HSE gives a carbon-for-arsenic substitution (site 2 of 2) in ordered InP₀.₅As₀.₂₅Sb₀.₂₅ (space group No. 8) (substituted fraction x = 1/6) a theoretical ε(lowest unoccupied) − ε(highest occupied) of 0.000 eV.

GGA-PBEsol predicts that Ca3SiO (space group Imma) has a theoretical ε(lowest unoccupied) − ε(highest occupied) of 0.016 eV.

GAM gives ScCuZrSe₄ (space group No. 74) a theoretical ε(lowest unoccupied) − ε(highest occupied) of 0.000 eV.

HSE gives CrVP₂O₈F₂ (space group No. 2) a theoretical ε(lowest unoccupied) − ε(highest occupied) of 1.010 eV and a maximum spin magnetic moment on a single atom of 2.809 Bohr magnetons.